Task: estimate the r2SCAN+rVV10 result for CsSrBr$_2$Cl [P4$_2$/mcm].
Answer: magnetic moment 0.0 μB/atom

Q: What does r²SCAN give for LiB2O3 [P-1]?
A: The magnetic moment is 0.0 μB/atom.